Compound & Symmetry & System & Functional & Remark & Result \\
\hline
SrThF$_6$ & I4$_1$/a & - & r2SCAN+rVV10 & - & total magnetic moment per atom 0.0 μB per atom \\
Cu3Mo2Cl9 & R32 & - & r2SCAN+rVV10 & - & maximum atomic magnetic moment μ$_{max}$ 1.68 μB; net magnetization 0.00 T; energy gain of the FM state over the most stable alternative spin configuration -121 meV per magnetic atom \\
Sc$_3$Ni$_2$In$_4$ & P$\bar{6}$ & - & r²SCAN & - & G-modulus 56.5 GPa; E-modulus 141 GPa \\
NiZr$_4$S$_8$ & C2/m & double counting: fixed, kelvin: 600 & PBEsol+DMFT at 600 K with a fixed double counting, paramagnetic & - & paramagnetic DMFT band gap 0.0 eV; DFT+DMFT mass enhancement factor 2.1; DMFT Sommerfeld coefficient C$_{el}$/T per formula unit 15.1 mJ/(mol K²); maximum persistent local magnetic moment along one axis in the paramagnetic state (DMFT) 0.5 μB; largest single-axis instantaneous local moment from dynamical mean-field theory 1.06 μB \\
NaMn3O6 & Cmcm & metal: Na, role: cathode, start: crystal & r²SCAN & the crystal is unstable & average voltage vs. Na down to 1.5 V 2.17 V \\
GdB$_9$ & P$\bar{3}$m1 & - & r²SCAN & - & total magnetic moment per atom 0.7 μB per atom \\
Li$_2$AlMoO$_4$ & P2/c & - & HSE06 & - & calculated density 4.95 g/cm^3 \\
Cs$_2$Au$_2$Hg & I4/mmm & - & PBE & - & ΔE$_f$ -0.2 eV/atom \\
PbAl$_2$S$_4$ & I422 & non-spin-polarized & r2SCAN+rVV10 & - & average volume per atom 23 Å3/atom \\
V$_2$W$_2$GeC$_3$ & P$\bar{6}$m2 & non-spin-polarized & r²SCAN & - & ΔE$_f$ -0.2 eV/atom \\
Rb$_4$AuF$_5$ & R$\bar{3}$m & - & r²SCAN & - & average volume per atom 23 Å3/atom \\
CrB$_2$O$_6$ & I4$_1$ & - & r²SCAN & - & average volume per atom 17 Å3/atom \\